Simulation summary

Zn4NiLu in P-6m2, #187 | r2SCAN meta-GGA | mass per unit volume: 8.962 g/cm^3 | mean nearest-neighbor separation: 2.570 Å | unit-cell parameter a: 5.053 Å | lattice constant c: 4.149 Å | ⟨dNN⟩ (Lu site, 18-fold coordination): 3.152 Å